Calculated properties

Nb5As4 (niobium arsenide) [I4/m, No. 87] was studied in DFT-r2SCAN, where its volume-normalised absorption cross-section of a small spherical particle in water over 400–700 nm equals 13 μm²/μm³ and its volume-normalised absorption cross-section of a small spherical particle in water over 700–1350 nm equals 4.9 μm²/μm³.
Within DFT-r2SCAN, Ca2CuN (calcium copper nitride) [Cmcm, No. 63] is found to have a volume-normalised absorption cross-section of a small spherical particle in water over 400–700 nm of 26 μm²/μm³ and a volume-normalised absorption cross-section of a small spherical particle in water over 700–1350 nm of 6.5 μm²/μm³.
Within DFT-r2SCAN, the Zr-In compound Zr7In [Fm-3m, No. 225] is found to have a volume-normalised absorption cross-section of a small spherical particle in water over 400–700 nm of 17 μm²/μm³ and a volume-normalised absorption cross-section of a small spherical particle in water over 700–1350 nm of 4.5 μm²/μm³.
the Ta-Mn-Co compound TaMnCo [Imma, No. 74] was studied in DFT-r2SCAN, where its volume-normalised absorption cross-section of a small spherical particle in water over 400–700 nm equals 11 μm²/μm³ and its volume-normalised absorption cross-section of a small spherical particle in water over 700–1350 nm equals 3.4 μm²/μm³.
Within DFT-r2SCAN, the Hf-Ta-Ir compound Hf2Ta3Ir [P6_3/mmc, No. 194] is found to have a volume-normalised absorption cross-section of a small spherical particle in water over 400–700 nm of 14 μm²/μm³ and a volume-normalised absorption cross-section of a small spherical particle in water over 700–1350 nm of 3.6 μm²/μm³.
Ca2YSe3 (calcium yttrium selenide) [Immm, No. 71] was studied in r2SCAN+rVV10, where its volume-normalised absorption cross-section of a small spherical particle in water over 400–700 nm equals 3.4 μm²/μm³ and its volume-normalised absorption cross-section of a small spherical particle in water over 700–1350 nm equals 31 μm²/μm³.
Within DFT-r2SCAN, Sr2RuAuN [P4/mmm] is found to have a volume-normalised absorption cross-section of a small spherical particle in water over 400–700 nm of 32 μm²/μm³ and a volume-normalised absorption cross-section of a small spherical particle in water over 700–1350 nm of 6.7 μm²/μm³.
YAu3Si2 [C2/m] was studied in DFT-r2SCAN, where its volume-normalised absorption cross-section of a small spherical particle in water over 400–700 nm equals 17 μm²/μm³ and its volume-normalised absorption cross-section of a small spherical particle in water over 700–1350 nm equals 5.3 μm²/μm³.